Within transition-state theory on rev-vdW-DF2//r2SCAN+rVV10 (no better than guessing on published processes), the initial uptake of bis(ethylcyclopentadienyl)ruthenium after the inhibitor (dimethylamino)trimethylsilane (100 Pa; a layer with a one-molecule gap in each cell wherever it stays, which leaves SiOCH with none) on bare Co(0001) versus methylated amorphous SiO2 (a model of SiOCH), with 2.8 Si-CH3 and 1.4 OH per nm² (precursor at 10 Pa) (remark: this method missed its lab check on sticking probabilities; first steps on ideal surfaces, not a film's selectivity; one patch of a glass that a learned potential made; the limits are for a further step that takes 1 s or no time; the slab may have a lower form; this approach missed its lab check on selectivity; uptake on Co(0001) is rough; uptake on SiOCH may be too high) is found to have a log10 uptake-rate ratio, Co(0001) over SiOCH, at 150 °C (lower bound) of 15.8 and a maximum log10 ratio of uptake rates, Co(0001) over SiOCH, at 150 °C (upper bound) of 18.7.